DFT results

* rhombohedral Ga2SeTe2 (R-3m, rhombohedral), on the lattice of Sb2SeTe2: r²SCAN+rVV10 lowest ω_opt(Γ) (< 0 if imaginary) -147.3 1/cm
* orthorhombic SnPbGe4 (Imm2, orthorhombic), +6.75% shear strain between [010] and [100]: PBEsol lowest ω_opt(Γ) (< 0 if imaginary) 29.49 1/cm